According to harmonic transition-state theory on rev-vdW-DF2, the reaction Ru(C6H6)(tmm)* → Ru(CH2C(CH)CH2)(C6H6)* + H* on Ru(0001) precovered with 3.1 tmm per nm² (1.59 nm² cell, tmm: trimethylenemethane) (remark: this method missed its lab check on clean surfaces' barriers; may be too fast, as any rise to the separated fragments isn't counted) has a log10(k1/s⁻¹), forward step, T = 200 °C of -8.9, a log10(k1/s⁻¹), forward step, T = 300 °C of -5.2, a log10(k1/s⁻¹), forward step, T = 400 °C of -2.6 and a log10 γ (reaction probability per gas-phase collision with the surface, no blocking by the layer, 300 °C) of -17.8.
At the harmonic transition-state theory on rev-vdW-DF2 level, the CHCHCCO* fragmentation step giving CHCHC* + CO* on an Rh(100) slab (remark: this method missed its lab check on barriers) shows a log10(k1/s⁻¹), forward step, T = 200 °C of 7.6, a log10(k1/s⁻¹), forward step, T = 300 °C of 8.6, a log10(k1/s⁻¹), forward step, T = 400 °C of 9.3 and a log10 of the site-normalized backward rate constant in s⁻¹ at unit coverages, 300 °C of 3.1.